Simulation summary

According to ωB97M-V/C-PCM//B3LYP-D4, the breaking of the Si-O bond in a cluster model of SiO₂, Si(OSiH₃)(OH)₂-OH, on reaction with HF in the aqueous phase (microsolvated by 3 extra waters, 1 mol/L etchant, associative route) (remark: this method missed its lab check) has a G_rel of the 3rd TS (Si-O bond-breaking step, T = 25 °C, zero at isolated reactants) of 25.7 kJ mol⁻¹ and a Gibbs free energy of the product complex relative to the separated reactants at 25 °C of -4.8 kJ mol⁻¹. At the DLPNO-CCSD(T)/CBS//B3LYP-D4 plus ωB97M-V/SMD solvation level, the aqueous cleavage of the Si-N bond of Si(SiH3)(NH2)2-NHSiH3 (a cluster model of silicon-rich nitride) by F⁻ (microsolvated by 3 extra waters, 1 mol/L etchant, associative route) (remark: this method missed its lab check; the vibrations don't confirm a saddle) shows a G_rel of the 3rd TS (Si-N bond-breaking step, T = 25 °C, zero at isolated reactants) of 84.4 kJ mol⁻¹. At the ωB97M-V/C-PCM//B3LYP-D4 level, the aqueous cleavage of the Si-N bond of Si(NHSiH3)2(NH2)-NHSiH3 (a cluster model of silicon nitride) by OH⁻ (3 further explicit waters, etchant at 1 mol/L, associative path) (remark: this method missed its lab check; in ωB97M-V/SMD it lies below a neighboring minimum, so is no barrier from that side) shows a G_rel of the 3rd TS (Si-N bond-breaking step, T = 25 °C, zero at isolated reactants) of 52.4 kJ mol⁻¹. At the r2SCAN-D4/SMD//B3LYP-D4 level, the aqueous cleavage of the Si-O bond of Si(OH)3-OAs(OH)2 (a cluster model of arsenic-doped oxide) by HF with H3O⁺ (explicit solvation by 3 extra waters, 1 molar etchant in preassociated form, associative channel) (remark: this method missed its lab check; in ωB97M-V/SMD it lies below a neighboring minimum, so is no barrier from that side) shows a G(TS3, H transfer) − G(isolated reactants) at 25 °C of 26.6 kJ mol⁻¹. According to r2SCAN-D4/SMD//B3LYP-D4, the aqueous cleavage of the Si-O bond of Si(OH)3-OH by NH2OH (by its O) (3 further explicit waters, etchant at 1 mol/L, associative path) (remark: this method missed its lab check; in ωB97M-V/SMD it lies below a neighboring minimum, so is no barrier from that side) has a G_rel of the 3rd TS (Si-O bond-breaking step, T = 25 °C, zero at isolated reactants) of 65.1 kJ mol⁻¹. According to ωB97M-V/C-PCM//B3LYP-D4, Si-Si cleavage by OH⁻(aq) in SiGe modeled as the SiH(GeH₃)(SiH₃)-SiH₃ cluster (microsolvated by 3 extra waters, 1 mol/L etchant, associative route) (remark: this method missed its lab check; in ωB97M-V/SMD it lies below a neighboring minimum, so is no barrier from that side) has a G(TS3, H transfer) − G(isolated reactants) at 25 °C of 37.4 kJ mol⁻¹. At the PBE0-D3(BJ)/SMD//B3LYP-D4 level, the aqueous cleavage of the Si-O bond of Si(OH)F2-OSi(OH)3 (a cluster model of SiO2) by HF (3 further explicit waters, etchant at 1 mol/L, associative path) (remark: this method missed its lab check; in ωB97M-V/SMD it lies below a neighboring minimum, so is no barrier from that side) shows a G_rel of the 3rd TS (Si-O bond-breaking step, T = 25 °C, zero at isolated reactants) of 31.5 kJ mol⁻¹. At the r2SCAN-D4/SMD//B3LYP-D4 level, hydrolytic Si–N scission by the acid H₃O⁺(aq) in a Si(NHSiH₃)(NH₂)₂-NHSiH₃ cluster representing silicon nitride (microsolvated by 3 extra waters, 1 mol/L etchant, associative route) (remark: this method missed its lab check; in ωB97M-V/SMD it lies below a neighboring minimum, so is no barrier from that side) shows a ΔG(separated reactants → TS3) at 25 °C with 3 H transfers in TS3 of -15.6 kJ mol⁻¹ and a ΔG(TS4) vs. separated reactants (H transfer, 25 °C) of -10.8 kJ mol⁻¹. According to r2SCAN-D4/SMD//B3LYP-D4, the wet-etch reaction in which HF in water breaks the Si-Si bond of silicon modeled as a SiH₂(OH)-Si(SiH₃)₃ cluster (microsolvated by 3 extra waters, 1 mol/L etchant, associative route) (remark: this method missed its lab check; in ωB97M-V/SMD it lies below a neighboring minimum, so is no barrier from that side) has a G(TS3, H transfer) − G(isolated reactants) at 25 °C of 30.3 kJ mol⁻¹. According to ωB97M-V/C-PCM//B3LYP-D4, the aqueous cleavage of the Si-N bond of Si(NH2)2(OH)-NHSiH3 (a cluster model of silicon nitride) by NH2O⁻ (3 further explicit waters, etchant at 1 mol/L, associative path) (remark: this method missed its lab check; in ωB97M-V/SMD it lies below a neighboring minimum, so is no barrier from that side) has a G_rel of the 3rd TS (Si-N bond-breaking step, T = 25 °C, zero at isolated reactants) of 45.1 kJ mol⁻¹. According to DLPNO-CCSD(T)/CBS//B3LYP-D4 plus ωB97M-V/SMD solvation, the aqueous cleavage of the Si-N bond of SiH(NH2)2-NHSiH3 (a cluster model of hydrogen-rich nitride or polysilazane) by water (3 further explicit waters, in pure water, associative path) (remark: this method missed its lab check; in ωB97M-V/SMD it lies below a neighboring minimum, so is no barrier from that side) has a G(TS3, H transfer) − G(isolated reactants) at 25 °C of 27.0 kJ mol⁻¹. According to LC-ωPBE-D3(BJ)/SMD//B3LYP-D4, HF attack on Si(CH₂SiH₃)₂(OH)-CH₂SiH₃ (a cluster representing SiC or SiCO) in water leading to Si–C cleavage (dissociative route in 1 M etchant with 3 extra explicit solvent waters) (remark: this method missed its lab check; no saddle was found, so a constrained structure stands in for it) has a free energy of TS3 with respect to the isolated reactants at 25 °C for Si–F bond formation with 3 hydrogen transfers of 132.7 kJ mol⁻¹. At the DLPNO-CCSD(T)/CBS//B3LYP-D4 plus ωB97M-V/SMD solvation level, the aqueous cleavage of the Si-H bond of SiH2(GeH3)-H (a cluster model of SiGe) by OH⁻ (3 further explicit waters, etchant at 1 mol/L, associative path) (remark: this method missed its lab check; in ωB97M-V/SMD it lies below a neighboring minimum, so is no barrier from that side) shows a G(TS3, H transfer) − G(isolated reactants) at 25 °C of 58.7 kJ mol⁻¹. According to LC-ωPBE-D3(BJ)/SMD//B3LYP-D4, the aqueous cleavage of the Si-N bond of Si(OH)2-NH in the ring Si(OH)2NH(SiH2NH)2 (a cluster model of silicon nitride) by F⁻ (microsolvated by 3 extra waters, 1 mol/L etchant, associative route) (remark: this method missed its lab check; in ωB97M-V/SMD it lies below a neighboring minimum, so is no barrier from that side) has a ΔG‡ for Si-N cleavage with H transfer via TS3 measured from the separated reactants at 25 °C of 68.3 kJ mol⁻¹. According to LC-ωPBE-D3(BJ)/SMD//B3LYP-D4, the cleavage of the Si-O bond in the hydrogen silsesquioxane model cluster SiH₂(OSiH₃)-OSiH₃ by aqueous H₃PO₄ (microsolvated by 3 extra waters, 1 mol/L etchant, associative route) (remark: this method missed its lab check; in ωB97M-V/SMD it lies below a neighboring minimum, so is no barrier from that side) has a G_rel of the 3rd TS (Si-O bond-breaking step, T = 25 °C, zero at isolated reactants) of 53.6 kJ mol⁻¹. According to LC-ωPBE-D3(BJ)/SMD//B3LYP-D4, the breaking of the Ga-As bond in a cluster model of GaAs, Ga(OH)₂(H₂O)-AsH₂, on reaction with H₃PO₄ in the aqueous phase (1 further explicit water, etchant at 1 mol/L, a path on which the metal first binds the new group) (remark: this method missed its lab check; in ωB97M-V/SMD it lies below a neighboring minimum, so is no barrier from that side; includes the metal's uptake of water; the metal may hold too few waters) has a G_rel of the 3rd TS (Ga-As bond-breaking step, T = 25 °C, zero at isolated reactants) of -21.8 kJ mol⁻¹. According to ωB97M-V/SMD//B3LYP-D4, the SiON wet-etch step in which HF and H₃O⁺ jointly cleave the Si-O bond of the model cluster Si(OSiH₃)₂(NH₂)-OSiH₃ in water (explicit solvation by 3 extra waters, 1 molar etchant in preassociated form, associative channel) (remark: this method missed its lab check; in ωB97M-V/SMD it lies below a neighboring minimum, so is no barrier from that side) has a G(TS3, H transfer) − G(isolated reactants) at 25 °C of -23.3 kJ mol⁻¹. According to LC-ωPBE-D3(BJ)/SMD//B3LYP-D4, the aqueous oxidation of the Ge-Si bond of GeH2(SiH3)-SiH3 (a cluster model of SiGe) by H2O2 with F⁻ (3 further explicit waters, etchant at 1 mol/L, its parts already together, multistep oxidation) (remark: this method missed its lab check; no saddle was found, so a constrained structure stands in for it) has a Gibbs free energy of TS3 (Si-O bond formation) relative to the separated reactants at 25 °C of 80.9 kJ mol⁻¹. According to ωB97M-V/SMD//B3LYP-D4, the breaking of the Ga-As bond in a cluster model of GaAs, GaCl₂(H₂O)-AsH₂, on reaction with HCl in the aqueous phase (3 more waters included explicitly, 1 mol dm⁻³ etchant with its components already associated, metal first takes up the new ligand) (remark: this method missed its lab check; in ωB97M-V/SMD it lies below a neighboring minimum, so is no barrier from that side; includes the metal's uptake of water; the metal may hold too few waters) has a G_rel of the 3rd TS (Ga-As bond-breaking step, T = 25 °C, zero at isolated reactants) of -3.6 kJ mol⁻¹. According to DLPNO-CCSD(T)/CBS//B3LYP-D4 plus ωB97M-V/SMD solvation, the wet-etch step in which aqueous OH⁻ breaks the Ge-Si bond of the SiGe cluster model GeHF₂-SiH₃ (microsolvated by 3 extra waters, 1 mol/L etchant, associative route) (remark: this method missed its lab check; in ωB97M-V/SMD it lies below a neighboring minimum, so is no barrier from that side) has a G(TS3, H transfer) − G(isolated reactants) at 25 °C of 80.5 kJ mol⁻¹. At the r2SCAN-D4/SMD//B3LYP-D4 level, H₃PO₄-mediated Si–N bond cleavage in the Si(OH)F₂-NHSiH₃ cluster model of SiN_x in water (microsolvated by 3 extra waters, 1 mol/L etchant, associative route) (remark: this method missed its lab check; no saddle was found, so a constrained structure stands in for it) shows a G_rel of the 3rd TS (Si-N bond-breaking step, T = 25 °C, zero at isolated reactants) of 7.3 kJ mol⁻¹. According to DLPNO-CCSD(T)/CBS//B3LYP-D4 plus ωB97M-V/SMD solvation, H₃O⁺-assisted Si–O bond cleavage by HF in the low-k organosilicate cluster model Si(CH₃)(OH)₂-OSiH₃ in aqueous solution (explicit solvation by 3 extra waters, 1 molar etchant in preassociated form, associative channel) (remark: this method missed its lab check; in ωB97M-V/SMD it lies below a neighboring minimum, so is no barrier from that side) has a ΔG‡ for Si-O cleavage with H transfer via TS3 measured from the separated reactants at 25 °C of 39.4 kJ mol⁻¹. According to ωB97M-V/C-PCM//B3LYP-D4, the aqueous cleavage of the Si-N bond of Si(OH)3-N(SiH3)2 (a cluster model of silicon nitride) by NH2OH (by its O) (microsolvated by 3 extra waters, 1 mol/L etchant, associative route) (remark: this method missed its lab check; in ωB97M-V/SMD it lies below a neighboring minimum, so is no barrier from that side) has a G_rel of the 3rd TS (Si-N bond-breaking step, T = 25 °C, zero at isolated reactants) of 56.7 kJ mol⁻¹. At the LC-ωPBE-D3(BJ)/SMD//B3LYP-D4 level, hydrolysis of the Si–O bond in the SiO₂ cluster model Si(OSiH₃)₂F-OSiH₃ by H2O in aqueous solution (associative pathway in pure water, 3 extra explicit H2O) (remark: this method missed its lab check; in ωB97M-V/SMD it lies below a neighboring minimum, so is no barrier from that side) shows a G(TS3, H transfer) − G(isolated reactants) at 25 °C of 50.3 kJ mol⁻¹. According to PBE0-D3(BJ)/SMD//B3LYP-D4, Si-H scission by OH⁻ (aq., Si(GeH₃)F₂-H cluster for SiGe) (microsolvated by 3 extra waters, 1 mol/L etchant, associative route) (remark: this method missed its lab check; in ωB97M-V/SMD it lies below a neighboring minimum, so is no barrier from that side) has a ΔG(separated reactants → TS3) at 25 °C with 2 H transfers in TS3 of 7.2 kJ mol⁻¹. At the ωB97M-V/C-PCM//B3LYP-D4 level, the breaking of the Si-O bond in a cluster model of SiO₂, SiF₃-OSi(OH)F₂, on reaction with HF in the aqueous phase (microsolvated by 3 extra waters, 1 mol/L etchant, associative route) (remark: this method missed its lab check; in ωB97M-V/SMD it lies below a neighboring minimum, so is no barrier from that side) shows a G(TS3, H transfer) − G(isolated reactants) at 25 °C of 8.9 kJ mol⁻¹. At the PBE0-D3(BJ)/SMD//B3LYP-D4 level, the cleavage of the Si–H bond in the SiGe cluster model Si(GeH₃)₂(OH)-H by aqueous F⁻ (microsolvated by 3 extra waters, 1 mol/L etchant, associative route) (remark: this method missed its lab check; in ωB97M-V/SMD it lies below a neighboring minimum, so is no barrier from that side) shows a ΔG(separated reactants → TS3) at 25 °C with 2 H transfers in TS3 of 79.4 kJ mol⁻¹. At the ωB97M-V/SMD//B3LYP-D4 level, the aqueous cleavage of the Si-N bond of Si(OSiH3)3-NHSiH3 (a cluster model of silicon oxynitride) by OH⁻ (3 further explicit waters, etchant at 1 mol/L, associative path) (remark: this method missed its lab check; in ωB97M-V/SMD it lies below a neighboring minimum, so is no barrier from that side) shows a ΔG‡ for Si-N cleavage with H transfer via TS3 measured from the separated reactants at 25 °C of 19.3 kJ mol⁻¹. According to ωB97M-V/SMD//B3LYP-D4, the aqueous cleavage of the Sn-O bond of Sn(OH)3-OZn(OH)(H2O)2 (a cluster model of an oxide of In, Ga, Zn or Sn, such as IGZO or ITO) by HF with H3O⁺ (3 further explicit waters, etchant at 1 mol/L, its parts already together, a path on which the metal first binds the new group) (remark: this method missed its lab check; in ωB97M-V/SMD it lies below a neighboring minimum, so is no barrier from that side; includes the metal's uptake of water; the metal may hold too few waters; forms with a further bridge, which can be much lower, were left out) has a G_rel of the 3rd TS (Sn-O bond-breaking step, T = 25 °C, zero at isolated reactants) of -151.7 kJ mol⁻¹. At the ωB97M-V/SMD//B3LYP-D4 level, the aqueous cleavage of the Si-O bond of Si(OSiH3)F2-OSiH3 (a cluster model of SiO2) by water (helped by NH4⁺) (microsolvated by 3 extra waters, 1 mol/L etchant, associative route) (remark: this method missed its lab check; in ωB97M-V/SMD it lies below a neighboring minimum, so is no barrier from that side) shows a G(TS3, H transfer) − G(isolated reactants) at 25 °C of 50.2 kJ mol⁻¹. At the ωB97M-V/SMD//B3LYP-D4 level, the aqueous SiH(GeH₃)F-GeH₃ + F⁻ reaction (Si–Ge cleavage, SiGe cluster model) (microsolvated by 3 extra waters, 1 mol/L etchant, associative route) (remark: this method missed its lab check; no saddle was found, so a constrained structure stands in for it) shows a Gibbs free energy of TS3 (Si-O bond formation) relative to the separated reactants at 25 °C of 35.6 kJ mol⁻¹. At the PBE0-D3(BJ)/SMD//B3LYP-D4 level, the aqueous cleavage of the Si-N bond of Si(NH2)2F-NHSiH3 (a cluster model of silicon nitride) by HF (6 further explicit waters, etchant at 1 mol/L, associative path) (remark: this method missed its lab check; in ωB97M-V/SMD it lies below a neighboring minimum, so is no barrier from that side) shows a G(TS3, H transfer) − G(isolated reactants) at 25 °C of -1.9 kJ mol⁻¹ and a ΔG_TS4 relative to the sum of the isolated reactants (transfer of 2 H, T = 25 °C) of -24.8 kJ mol⁻¹.